{"compound": "PtInF₆", "space_group": "P1̄", "method": "LDA", "N(E) within ~0.4 eV of EF [states/eV per atom]": 0.338}